CaMgSi2O6 in non-crystalline form, reaction Mg-O + NH3 → Mg-NH2 + H-O of one molecule with one Mg-O bond, at one 2.01 Å bond picked for a low transition state, with the attacked Mg bonded to 4 O, and the leaving O to 1 Si, 2 Mg and 1 Ca at angles of 87°, 113° and 126° to the bond, in the product by r²SCAN+rVV10 (remark: a learned potential made the glass; other bonds change too) → Bader charge of the attacked Mg 1.68 e, Bader charge of the leaving O -1.54 e, Bader charge of the molecule's N -1.51 e, Bader charge of the transferred H 0.66 e